First-principles data

| formula | space group | functional | resistivity at 300 K [μΩ cm] |
|---|---|---|---|
| Ga₃ZnHf₂ | R-3m, #166 | GGA-PBEsol | 22 |
| Cu₂Ge | P-62m, #189 | GGA-PBEsol | 15 |